{"compound": "Co(CO)3(NO)/m-ZrO2(-111) (clean surface)", "system": "intact molecule, surface coverage 0.75 nm^-2", "method": "r²SCAN+rVV10", "shortest bond from adsorbate O to surface Zr [Å]": 2.18, "shortest bond from adsorbate C to surface O [Å]": 1.32, "largest change in C-O bond length on adsorption [Å]": 0.131, "largest change in Co-C bond length on adsorption [Å]": 0.107, "largest change in N-O bond length on adsorption [Å]": 0.063}